Simulation summary

DFT-PBEsol run on rhenium cobalt boride (ReCoB) (space group Pnma) finished: formation enthalpy = -0.34 eV/atom
DFT-r2SCAN run on LiZn₃BO₅ (space group P2₁) finished: mass density = 4.92 g/cm3, cohesive energy = 4.62 eV/atom
DFT-r2SCAN run on Sr2Ru2Ge (space group Immm) finished: mean absorption cross section per unit volume of a small sphere in water at wavelengths from 700 to 1350 nm = 4.1 μm² per μm³, mean absorption cross section per unit volume of a small sphere in water at wavelengths from 400 to 700 nm = 17.3 μm² per μm³
DFT-r2SCAN run on Ba5Mg30P7 (space group P4/mmm) finished: formation enthalpy = -0.42 eV/atom
r2SCAN, from the optical spectrum run on Mg5Ga3 (space group Pnma) finished: Drude plasma frequency = 5.13 eV
DFT-r2SCAN run on MgTa₂(BO₃)₄ (space group P1̄) finished: computed electronic band gap = 4.53 eV
r2SCAN+rVV10 run on ZnGeBr₂F₂ (space group C2) finished: computed smallest valence-to-conduction band separation at the same k-point = 3.93 eV
DFT-HSE06 run on stannite Cu₂HgSnTe₄ finished: computed smallest valence-to-conduction band separation at the same k-point = 0.42 eV, mass density = 6.53 g/cm3, formation energy with respect to competing phases = -15 meV atom⁻¹ [experiment: density = 6.81 g/cm³ (tetragonal, calculated from lattice parameters, X-ray diffraction)]
DFT-r2SCAN run on parkerite-type Pd₃Bi₂Se₂ finished: root mean square Fermi velocity = 6.02 10⁵ m/s, ω_p,mid/ω_p,min = 1.2
DFT-r2SCAN run on intermetallic Y₄Ni₂Zn₃ (space group P2/m) finished: fraction of incident solar radiation absorbed by a flat surface = 40 %, −ε′/ε″ (633 nm) = 0.20, optical reflectance for 633 nm light = 54 %, luminous transmittance in daylight (10 nm film) = 30 %, reflectance difference between polarizations at 633 nm = 3 points, imaginary part of the interband dielectric function averaged over 800–2500 nm = 38.1
r2SCAN+rVV10 run on barium lead sulfide (BaPb₃S₄) (space group R3m) finished: volume = 28.4 A^3/atom
an optimally tuned hybrid (PBE-based, with a spin-orbit correction) run on Zn₂P₂Se₆ (space group P3̄1m) finished: computed band gap indirectness (E_dir − E_g) from the optimally tuned hybrid = 0.19 eV